AgP2BiSe6, sheet / HSE06@PBE / theoretical Eg 2.4 eV
triclinic C₁₀H₂F₄O₂S [P-1, no. 2] / HSE06+D3(BJ) / min. optical phonon freq. at Γ (imag. as negative) 38.65 1/cm
trigonal As₂Co₂Ti [P-3m1, no. 164], +1.5% [1-100] uniaxial strain, lateral dimensions fixed / MACE-MPA-0 (machine-learned potential) / strain energy 2.208 meV per atom / uniaxial stress σ (positive in tension) 3.089 GPa
orthorhombic LaRhSn₄V [Pnma, no. 62] / GGA-PBE / lattice constant a 19.28 Å / cell length b 4.681 Å / c lattice constant 7.143 Å
hexagonal CaGaSn [P6₃/mmc, no. 194], pressurized to 2 GPa / r2SCAN meta-GGA / lattice constant a 4.432 Å / c lattice constant 17.34 Å / ρ 5.146 g/cc / average nearest-neighbour interatomic distance 2.839 Å / minimum distance from Ca to its nearest neighbors 2.943 Å / maximum distance from Ca to its first-shell neighbors 3.231 Å
monoclinic NbSe₄Ti [C2/m, no. 12] / BEEF-vdW (remark: doubtful: the average over energy may be far from the value at the Fermi level itself, and can even change the other way) / density of states within about 0.4 eV of the Fermi energy 0.482 states/eV per atom
tetragonal CuGaTe₄Zn₂ [I-42m, no. 121] / M06-2X / theoretical smallest valence-to-conduction band gap at the same k-point 4.406 eV
orthorhombic ordered Cd₀.₇₅Hg₀.₂₅S [Amm2, no. 38], (010) biaxial strain, ε = +0.75% / v2-sregTM / threshold energy for strong absorption (10 per micrometer) 2.435 eV / reflectivity R(λ = 589 nm) 20.91 % / 589 nm refractive index 2.639 / k (589 nm) 0.325 / 193 nm refractive index 2.209 / k (193 nm) 1.514
tetragonal Co₄Mo₅Nb [P4/mmm, no. 123] / PET-OMat-S (machine-learned potential) (remark: doubtful: it relaxed to a cell whose proportions differ from the given one's by over 8%) / average volume per atom 14 Å³/atom
Mo3Al2 [P4/mbm], at 10 GPa / r2SCAN meta-GGA / density of states within about 0.2 eV of the Fermi energy 0.707 states/eV per atom
IrNiCu3Al5 [P4mm] / r2SCAN meta-GGA / average volume per atom 13 Å³/atom
tetragonal C₄HfPZr₄ [I4/mmm, no. 139] / N12 / average volume per atom 13 Å³/atom
monoclinic NaO₆PbTi₂ [C2/c, no. 15] / HSE06 hybrid DFT / theoretical Eg 0.0 eV
rhombohedral C₃PZr₄ [R-3m, no. 166] / HSE06 hybrid DFT / ΔHf -1.1 eV/atom
monoclinic Ge₄In₄STe₃ [Pm, no. 6] / r2SCAN+D3(BJ) / ρ 5.399 g/cc / average nearest-neighbour interatomic distance 2.608 Å / lattice constant a 7.123 Å / cell length b 4.127 Å / c lattice constant 12.41 Å / lattice angle β of the conventional cell 100.9 °
orthorhombic ordered Zr₀.₇₅Ti₀.₂₅S₂ [Cmmm, no. 65] / HSE06 hybrid DFT / theoretical smallest valence-to-conduction band gap at the same k-point 1.019 eV
hexagonal Ag₁₂Al₅Sn [P-62m, no. 189] / HSE06 hybrid DFT / ΔHf 0.0 eV/atom
Cd3STe2 [Imm2] / Stillinger-Weber (force field) / VRH shear modulus G 24.30 GPa / Young's modulus (Voigt–Reuss–Hill average) 62.23 GPa / Poisson's ratio νH in the Hill approximation 0.280 / longitudinal acoustic velocity (polycrystalline average) 3.758 km/s / transverse sound velocity vt of the polycrystalline aggregate 2.076 km/s / Debye temperature from elastic wave velocities 220.1 K
triclinic HfPtS₄ [P1, no. 1], pressurized to 3 GPa / r2SCAN0 / theoretical Eg 2.3 eV
rhombohedral Co₃IrTaW [R3m, no. 160] / r2SCAN meta-GGA / density of states within about 0.2 eV of the Fermi energy 1.131 states/eV per atom
cubic nickel (Ni) [Fm-3m, no. 225] / GGA-PBEsol / lattice constant a 3.461 Å / ρ 9.401 g/cc / average nearest-neighbour interatomic distance 2.448 Å / minimum distance from Ni to its nearest neighbors 2.448 Å / maximum distance from Ni to its first-shell neighbors 2.448 Å [measured: a = 3.524 Å (cubic), density = 8.9 g/cm³ (cubic, 293 K)]
tetragonal Ag₂AuNi [P4/mmm, no. 123], pressurized to 3 GPa / HISS+SOC / average volume per atom 15 Å³/atom
trigonal Co₃Ga₂Mn [P-3m1, no. 164] / PBEsol+DMFT / long-time d-shell moment in the paramagnet (maximum over sites) 3.368 Bohr magnetons / max. instantaneous d moment 3.563 Bohr magnetons
monoclinic Se₃TeTiZr [Cm, no. 8] / TM / theoretical Eg 0.0 eV
trigonal Mo₂O₈W [P-3m1, no. 164], +3% biaxial strain parallel to (001), zero out-of-plane strain / HSE06 hybrid DFT / density of states within about 0.4 eV of the Fermi energy 0.214 states/eV per atom
monoclinic Cl₄CsK₂Tl [P2/m, no. 10], (010) biaxial strain, ε = +1.5% / SCAN / average volume per atom 34 Å³/atom
orthorhombic C₄Si₃Ta [Amm2, no. 38] / DFT-LDA / density of states within about 0.2 eV of the Fermi energy 0.260 states/eV per atom
trigonal mercury selenide (HgSe) [P3₂21, no. 154], +0.8% uniaxial deformation along [1-100] / TASK / harmonic mean of the directional hole effective masses 1.359 m0 [measured: unstrained HgSe (zinc blende, F-43m): hole mass = 0.78 m_e (single value)]
monoclinic BaMg₂O₇Si₂ [C2/c, no. 15], +1% uniaxial deformation along [100] / HSE06 hybrid DFT / me* 0.42 m0
A15 iron [Pm-3n, no. 223] / HSE06 hybrid DFT / total magnetic moment per atom 3.0 μB per atom [measured: Fe (bcc, Im-3m): saturation moment per atom = 2.2 μB (0 K)]
trigonal BiF₉Fe₂ [P321, no. 150], fixed BiCo₂F₉ cell / r2SCAN meta-GGA / maximum atom-resolved spin moment 4.293 Bohr magnetons
orthorhombic C₅GeSi₄Sn₂ [Pmm2, no. 25] / HSE06 hybrid DFT / theoretical Eg 0.0 eV